[r2SCAN] MnAsTe2 [R-3m], 2 + 2 superlattice (remark: doubtful: it includes the strain energy of another functional's geometry): formation energy from the elements = -0.06 eV per atom
[HSE06] Hf2AgN [P63/mmc]: formation energy from the elements = -0.87 eV per atom
[r2SCAN] ZnTiHfN [P2/c, #13], (2+2) SL: formation energy from the elements = -1.13 eV per atom
[r2SCAN] RuCoFeCr [Pmm2, #25], (4+4) SL (remark: doubtful): formation energy from the elements = 0.12 eV per atom